## the aqueous cleavage of the Hf-O bond of Hf(OH)3-OHf(OH)3 (a cluster model of HfO2) by HF2⁻, no further explicit waters, etchant at 1 mol/L, a path on which the metal first binds the new group
ωB97M-V/C-PCM//B3LYP-D4 results
remark: this method missed its lab check; in ωB97M-V/SMD it lies below a neighboring minimum, so is no barrier from that side; includes the metal's uptake of water; the metal may hold too few waters; with so few waters the separated reactants lie too high, so the etchant seems too reactive; forms with a further bridge, which can be much lower, were left out
Gibbs free energy of the first transition state (Hf-F bond formation and H transfer) relative to the separated reactants at 25 °C: -7.0 kJ/mol

## the aqueous oxidation of the Si-H bond of SiH(GeH3)F-H (a cluster model of SiGe) by HO2⁻, 3 further explicit waters, etchant at 1 mol/L, multistep oxidation
LC-ωPBE-D3(BJ)/SMD//B3LYP-D4 results
remark: this method missed its lab check; no saddle was found, so a constrained structure stands in for it; in ωB97M-V/SMD it lies below a neighboring minimum, so is no barrier from that side
Gibbs free energy of the first transition state (Si-O bond formation) relative to the separated reactants at 25 °C: 21.3 kJ/mol

## attack of HF(aq) that breaks the Si–N bond of Si(NH2)2F-NHSiH3 (a cluster representing silicon nitride), 2 additional explicit water molecules, 1 M etchant, associative mechanism
DLPNO-CCSD(T)/CBS//B3LYP-D4 plus ωB97M-V/SMD solvation results
remark: this method missed its lab check; in ωB97M-V/SMD it lies below a neighboring minimum, so is no barrier from that side
Gibbs free energy of the first transition state (Si-F bond formation) relative to the separated reactants at 25 °C: 28.6 kJ/mol
free energy of the H-transfer transition state TS3 relative to the isolated reactants at 25 °C: -26.6 kJ/mol

## aqueous-phase Ge–H bond breaking by the OH⁻ ion in GeH(GeH3)2-H (a molecular model of germanium), direct reaction in 1 M etchant without forming an adduct, 4 extra explicit solvent waters
r²SCAN-D4/SMD//B3LYP-D4 results
remark: this method missed its lab check; no saddle was found, so a constrained structure stands in for it
free energy of TS1 (forming Ge-O, breaking Ge-H) relative to isolated reactants at 25 °C: 120.7 kJ/mol